| Compound | Space group | Functional | Magnetization M [Bohr magnetons per atom] |
|---|---|---|---|
| cubic V3Mn3B | Fd-3m, no. 227 | DFT (PBE) | 0.28 |